Calculated properties

We ran rSCAN on gold gallium telluride (AuGaTe2) (I-42d) (remark: doubtful: it includes the strain energy of another functional's geometry) and found that its formation energy from the elements is -0.29 eV atom⁻¹.

When MgCd4S3Te2 (R3m) is calculated with r²SCAN, the formation energy from the elements is -0.78 eV atom⁻¹.

We ran r²SCAN on titanium vanadium iridium oxide (TiVIr2O8) (Immm) and found that its formation energy from the elements is -1.91 eV atom⁻¹.

When Pt3Sn4 intermetallic (C2/m) is calculated with MACE-MPA-0 (machine-learned potential), the formation energy from the elements is -0.49 eV atom⁻¹.

When Ba2AgGa intermetallic (R3m) is calculated with TM (remark: doubtful: it includes the strain energy of another functional's geometry), the formation energy from the elements is -0.24 eV atom⁻¹.

When K2MgZn2Se4 (C2/m) is calculated with GGA-PBEsol, the formation energy from the elements is -1.00 eV atom⁻¹.

When MgCd2STe2 (Cm) is calculated with r²SCAN, the formation energy from the elements is -0.82 eV atom⁻¹.

When Mg6PtIn2 intermetallic (P-62m) is calculated with SCAN, the formation energy from the elements is -0.46 eV atom⁻¹.

We ran r²SCAN on wolframite-type ScTaO4 and found that its formation energy from the elements is -3.51 eV atom⁻¹.

We ran HSE on copper chromium sulfide (Cu2CrS4) (P-42m) (remark: doubtful: it includes the strain energy of another functional's geometry) and found that its formation energy from the elements is -0.25 eV atom⁻¹.

When Ag4Cl3Br (I-42m) is calculated with r²SCAN, the formation energy from the elements is -0.57 eV atom⁻¹.

We ran r²SCAN on CaMgSn (F-43m) and found that its formation energy from the elements is -0.55 eV atom⁻¹.

We ran r²SCAN on SrYAgSSe2 (Cmcm) and found that its formation energy from the elements is -1.81 eV atom⁻¹.

When sodium thallium sulfide (NaTlS2) (P-6m2) is calculated with r²SCAN, the formation energy from the elements is -0.56 eV atom⁻¹.

When MgPd5P (P4/mmm) is calculated with PET-OMat-S (machine-learned potential), the formation energy from the elements is -0.60 eV atom⁻¹.

When yttrium iridium silicide (Y2IrSi2) (P4/mbm) is calculated with AM05, the formation energy from the elements is -1.01 eV atom⁻¹.

We ran r2SCAN+SOC on YAgAu2 (I4/mmm) (remark: doubtful: it includes the strain energy of another functional's geometry) and found that its formation energy from the elements is -0.65 eV atom⁻¹.

We ran HSE on strontium aluminum silicide (SrAlSi2) (P-3m1) (remark: doubtful: it includes the strain energy of another functional's geometry) and found that its formation energy from the elements is -0.33 eV atom⁻¹.

We ran GGA-PBEsol on Sc2CS (R-3m) and found that its formation energy from the elements is -1.42 eV atom⁻¹.

We ran HSE on CrSnO2 (P63/mmc) and found that its formation energy from the elements is -1.67 eV atom⁻¹.

We ran DFT-LDA on Ga6P2As3Sb (Pmm2) (remark: doubtful: it includes the strain energy of another functional's geometry) and found that its formation energy from the elements is -0.30 eV atom⁻¹.

We ran r²SCAN on copper yttrium chloride (CuYCl4) (I-4) and found that its formation energy from the elements is -1.80 eV atom⁻¹.

When cadmium scandium oxide (CdSc3O) (Pm-3m) is calculated with r²SCAN, the formation energy from the elements is -1.54 eV atom⁻¹.

When rubidium lithium thorium oxide (Rb2Li2ThO4) (C2/m) is calculated with MACE-MPA-0 (machine-learned potential), the formation energy from the elements is -2.39 eV atom⁻¹.